Calculated properties

r2SCAN predicts that a free-standing 0.59 nm thick (101) film of MoSi<sub>2</sub> in I4/mmm ([010] transport at 300 K, 6 atomic layers, two Si-terminated surfaces with an as-cut outer Si–Mo interlayer distance of 0.99 Å) (remark: not checked against measurements) has a ballistic conductance per unit width for a Fermi level shift of -0.2 eV of 5.44 G₀/nm, a ballistic conductance per unit width for a Fermi level shift of -0.1 eV of 5.08 G₀/nm, a ballistic conductance per unit width for a Fermi level shift of +0.1 eV of 4.71 G₀/nm and a ballistic conductance per unit width for a Fermi level shift of +0.2 eV of 4.43 G₀/nm. r²SCAN-D4//PBE0-D3(BJ) predicts that the gas-phase reaction Si(CH3)3(N(C(CH3)(NCH3))(CH3)) → Si(CH3)(N(C(CH3)(NCH3))(CH3)) + C2H6 (remark: not checked against measurements) has a reaction enthalpy at 298 K of 166.2 kJ mol⁻¹. RPBE//r²SCAN+rVV10 predicts that the etch step *NbF + *F → NbF2(g) (the Nb is an adatom, and takes F from the terrace) on Nb(110) with its terrace covered by 3.3 F per nm² (1.23 nm² slab cell) (remark: not checked against measurements; the open-shell product is less sure) has a ΔE to the separated products of 2.96 eV, an energy to desorb the gaseous product of 2.50 eV and an E<sub>des</sub> of the product from its lowest-energy adsorbed state found of 3.39 eV. HSE06 predicts that B on Al's site in alpha-AlF3 in R-3c (remark: the host's gap may be too narrow) has a trap level E<sub>t</sub> − E<sub>v</sub> (+1/+2) of 1.03 eV, a trap depth E<sub>c</sub> − E<sub>t</sub> (+1/+2) of 9.50 eV, a trap level E<sub>t</sub> − E<sub>v</sub> (0/+1) of 1.77 eV, a trap depth E<sub>c</sub> − E<sub>t</sub> (0/+1) of 8.77 eV, a trap level E<sub>t</sub> − E<sub>v</sub> (−1/0) of 9.61 eV and a trap depth E<sub>c</sub> − E<sub>t</sub> (−1/0) of 0.92 eV. r2SCAN gives L21 Ni<sub>2</sub>ZnGe (r2SCAN-optimized geometry) a ρ₀λ product (constant mean free path approximation) of 7.17 ×10⁻¹⁶ Ω m². PBEsol ΔSCF on r²SCAN geometries predicts that a complex of N at an interstitial site and a substitutional N atom (N<sub>i</sub>–N<sub>Si</sub>) in diamond cubic Si in Fd-3m (charge 0, atom: Si with 4 Si at 2.32 to 2.36 Å, 3.2 Å from the defect) (remark: such values missed their lab check; one k-point can split like atoms by about 0.3 eV; the frozen core may make Si's shifts 10 to 20% too large) has an E<sub>B</sub>(Si 2p) − E<sub>B</sub>(Si 2p, perfect crystal) of -0.16 eV. PW6B95-D3(BJ)//ωB97X-D3(BJ) predicts that the gas-phase reaction NH3 + cyclo[CH2SiH2CH2SiH2] → CH3SiH2CH2SiH2NH2 (second reactant: a molecular model of a carbosilane ring of two Si; surface modeled: a low-k organosilicate) (remark: not checked against measurements) has an enthalpic barrier at 298 K from infinitely separated reactants along the singlet reaction path of 129.7 kJ mol⁻¹. r2SCAN predicts that an O atom (bonded to 3 In and 1 Zn; 3.63 Å from the defect) at an O vacancy holding one H (charge -1; as H on metal; the missing O was bonded to 2 In and 2 Ga; nearest metals In at 1.5 Å, Zn at 1.7 Å, In at 2.3 Å, Ga at 2.8 Å and Ga at 3.7 Å) in amorphous In-Ga-Zn-O (In:Ga:Zn = 4:2:3) (remark: such values missed their lab check; a learned potential made the glass; metals trap two of the electrons, and in HSE06 such forms are almost never as stable as charge +1) has a C_Q (e²qQ/h) of ¹⁷O of 2.37 MHz and a η (EFG) of 0.31. r2SCAN gives AuAl<sub>2</sub> in Fm-3m (fluorite structure, uniaxial tension along [111], all other stress components relaxed) a transverse strain along [1-10] at 15% tensile strain of -3.9 %, a transverse strain along [1-10] at 17.5% tensile strain of -4.5 %, a transverse strain along [1-10] at 20% tensile strain of -4.9 %, a transverse strain along [1-10] at 22.5% tensile strain of -5.2 %, a transverse strain along [1-10] at 25% tensile strain of -5.6 % and a transverse strain along [1-10] at 27.5% tensile strain of -6.1 %. r2SCAN predicts that an O atom (bonded to 2 In and 2 Zn; 2.92 Å from the defect) at interstitial H (charge -1; as H on metal; nearest metals In at 1.9 Å, In at 2.0 Å, In at 2.2 Å, Zn at 2.9 Å and In at 3.5 Å) in amorphous In-Ga-Zn-O (In:Ga:Zn = 5:1:6) (remark: such values missed their lab check; a learned potential made the glass; usually not the lowest form at this charge; includes a lasting rearrangement of the glass) has a C_Q (e²qQ/h) of ¹⁷O of -1.25 MHz and a η (EFG) of 0.61. RPBE//rev-vdW-DF2 predicts that WOI<sub>4</sub>_ads → WOI<sub>3</sub>_ads + I_ads on silicon-terminated tetragonal WSi<sub>2</sub>(112) (remark: the surface itself rearranges) has an intrinsic activation energy of the surface step, from the adsorbed reactant of 0.17 eV and an E<sub>a</sub>,app (from the gas-phase reactant) of -1.71 eV. transition-state theory on r²SCAN+rVV10 predicts that the reaction Zr-O + H2O → Zr-OH + H-O of one molecule with one Zr-O bond in ZrSiO<sub>4</sub> in the amorphous state (a single typical 2.12 Å bond between the attacked Zr (bound to 7 O) and the leaving O (bound to 3 Zr, angles to the bond 109° and 132°)) (remark: not checked against measurements; a learned potential made the glass; other bonds change too; may be several orders of magnitude too high; the search is unsure in glasses with a metal; includes the molecule's move from another atom, where it may react more easily; rough, as the saddle's unstable mode wasn't resolved; the attacked bond doesn't fully break; no tunnelling or back reaction) has a log10(k/s⁻¹) at 25 °C, with the molecule already next to the bond of -26.2. ωB97X-D3(BJ) gives gaseous GeH2Ph⁻ (singlet, anion of: dihydrido(phenyl)germanium) a ZPVE of 2.816 eV. CCSD(T)//ωB97X-D3(BJ) gives electron-impact ion-pair formation of Te⁺ and F⁻ from gas-phase TeF (remark: not checked against measurements) a thermochemical threshold E<sub>th</sub>(0 K) of 8.99 eV. LAK with a full core hole on r²SCAN geometries predicts that an O atom (neighbours Zn at 1.93 Å (which has 4 O), In at 2.09 Å (4 O), In at 2.29 Å (5 O), Zn at 2.42 Å (5 O); 2.71 Å from the defect) at an O vacancy (charge +2; the missing O was bonded to 2 In and 1 Ga; nearest metals In at 2.2 Å, Ga at 2.7 Å, Zn at 2.7 Å, In at 2.7 Å and Zn at 3.0 Å) in amorphous In-Ga-Zn-O (In:Ga:Zn = 2:1:1) (spectrum broadened by 1 eV, photon energies calibrated using the experimental ZnO peak) (remark: not checked against measurements; a learned potential made the glass) has a cross section at the 1st of 7 maxima in the O K-edge NEXAFS spectrum of 0.29 Mb, a peak absorption cross section at the oxygen K edge (2nd peak out of 7) of 0.73 Mb, an oxygen K-edge X-ray absorption cross section at peak 3 of 7 of 0.87 Mb, an oxygen K-edge X-ray absorption cross section at peak 4 of 7 of 0.70 Mb, an oxygen K-edge X-ray absorption cross section at peak 5 of 7 of 0.50 Mb and an oxygen K-edge X-ray absorption cross section at peak 6 of 7 of 0.51 Mb. r²SCAN+rVV10 predicts that the reaction Hf(NEtMe)4 → Hf(NEtMe)3* + NEtMe* (Hf(NEtMe)4 = tetrakis(ethylmethylamido)hafnium) on bare platinum(111) (in-plane cell area 1.07 nm²) (remark: crowded by its periodic images; its electronic state is in doubt; the saddle may be that of another motion) has a partial charge of the reacting Hf atom at the transition state from Bader analysis of 2.31 e and a partial charge of the reacting N atom at the transition state from Bader analysis of -0.92 e. RPBE gives Mo segregated at the Σ5 (210)[001] symmetric tilt grain boundary in fcc Rh (1 solute atom per 0.81 nm²) (remark: the same calculation in r2SCAN missed its lab check) a lowest segregation energy, referenced to a substitutional site in bulk Rh (negative values favour segregation) of -0.04 eV. rev-vdW-DF2//r²SCAN+rVV10 predicts that the reaction [C5H5N]* + Ru(PhEt)(Et-chd) → [C5H5N]Ru(PhEt)* + Et-chd (Ru(PhEt)(Et-chd) = (1-ethyl-1,4-cyclohexadiene)(ethylbenzene)ruthenium) at a full inhibitor layer of pyridine (bound by pyridine → pyridine*; 2.5 per nm²), less one molecule per cell, on bare ruthenium(0001) (in-plane cell area 1.57 nm²) (remark: not checked against measurements; from a constrained structure, not a true saddle; its electronic state is in doubt) has an apparent activation energy relative to the separated reactants of 0.87 eV and a ΔE‡ (from the adsorbed state) of 2.21 eV. transition-state theory on rev-vdW-DF2//r²SCAN+rVV10 gives the reaction H* + H* → H2(g) (recombinative desorption) at two neighbouring top atoms (Ga-H and Ga-H) on Al<sub>0.25</sub>Ga<sub>0.75</sub>N (0001) face covered with adsorbed hydrogen (three-quarters of the surface atoms H-terminated, A = 1.04 nm² per cell) (remark: r2SCAN+rVV10 missed its lab check on barriers; one random arrangement of the alloy) a log10 of k in 1/s for the activated step at a temperature of 700 °C of 2.2, a log10 of k in 1/s for the activated step at a temperature of 900 °C of 4.4 and a log10 of k in 1/s for the activated step at a temperature of 1100 °C of 5.9. RPBE//rev-vdW-DF2 gives AlH(CH3O) adsorbed on Al-terminated Al3Ta(110) (remark: the same calculation in rev-vdW-DF2 missed its lab check) a formation energy w.r.t. Al(s) + CH<sub>4</sub>(g) + H<sub>2</sub>O(g) + H<sub>2</sub>(g) of 0.10 eV. RPBE//rev-vdW-DF2 gives Hf(NH)Cl<sub>3</sub>* on Hf/N-terminated HfN(100) (remark: the same calculation in rev-vdW-DF2 missed its lab check) a formation energy w.r.t. Hf(s) + HCl(g) + NH<sub>3</sub>(g) + H<sub>2</sub>(g) of -7.33 eV. r²SCAN+rVV10 predicts that one NO molecule in densified SiO<sub>2</sub> glass (lowest-energy interstitial site of one cell, centre 2.96 Å from the nearest pristine host atom, shortest contact with the host N···O 2.88 Å, static configuration) (remark: the glass is a bond-switching model; the search can miss sites where the gas takes an electron or reacts) has an ω<sub>harm</sub> of the guest (highest mode, fixed host) of 2000 cm^-1, a 2nd highest guest harmonic frequency in the frozen-host approximation of 180 cm^-1, a 3rd highest harmonic frequency of the guest (host atoms fixed) of 110 cm^-1, a 4th highest harmonic frequency from the guest-only partial Hessian of 90 cm^-1, a 5th highest harmonic frequency from the guest-only partial Hessian of 90 cm^-1 and a 6th highest harmonic frequency from the guest-only partial Hessian of 30 cm^-1. B2GP-PLYP-D3(BJ)//ωB97X-D3(BJ) gives the gas-phase dissociative electron attachment e⁻ + Al(nPr)Cl2 → AlCl2⁻ + nPr (remark: not checked against measurements) a thermochemical threshold E<sub>th</sub>(0 K) of 1.06 eV. B3LYP-D4/C-PCM with no outer waters predicts that [HfCl<sub>2</sub>(OH)<sub>2</sub>(H<sub>2</sub>O)<sub>2</sub>] in aqueous solution (dist. oct., spin mult. 1) has a maximum harmonic vibrational wavenumber of 3850 cm^-1.